* Ga2AlAsSe3 (space group Cm), (010) surface: r2SCAN ionization potential 5.5 eV
* tetragonal barium zirconium nitride BaZrN2 (space group P4/nmm), (001) facet: r2SCAN ionization potential 2.2 eV
* orthorhombic barium yttrium gallium telluride Ba2YGaTe5 (space group Cmc21), (010) facet: r2SCAN+rVV10 ionization potential 5.0 eV
* CoC6N6H3 (space group P-31m), (10-10) surface, no spin: r2SCAN+rVV10 ionization potential 8.3 eV
* rock-salt LiCl, (100) facet: r2SCAN ionization potential 7.4 eV
* tetragonal indium gallium phosphide In2GaP3 (space group I-4m2), (116) facet: r2SCAN ionization potential 5.5 eV
* 2H-LiNbSe2, (0001) facet: r2SCAN+rVV10 ionization potential 2.3 eV
* Bi2GeO5 (space group Cmc21), (310) surface: r2SCAN+rVV10 ionization potential 6.4 eV
* Cs2AgYBr6 (space group Fm-3m), (111) surface: r2SCAN ionization potential 6.3 eV
* CsK2Sc(PO4)2 (space group P-3m1), (0001) surface: r2SCAN ionization potential 5.3 eV
* CaPtO3 (space group Cmcm), (130) surface: r2SCAN ionization potential 4.3 eV
* orthorhombic Mg2GeS4 (space group Pnma), (100) facet: r2SCAN+rVV10 ionization potential 6.8 eV
* monoclinic gadolinium ruthenium oxide Gd5Ru2O12 (space group C2/m), (11-2) facet: r2SCAN ionization potential 5.1 eV
* monoclinic Sr2Bi2O2Te3 (space group C2/m), (20-1) facet: r2SCAN ionization potential 5.1 eV
* BaPd2S3 (space group P21/m), (001) surface: r2SCAN+rVV10 ionization potential 3.0 eV
* tetragonal ZnAlBS4 (space group I-4), (110) facet: r2SCAN+rVV10 ionization potential 6.6 eV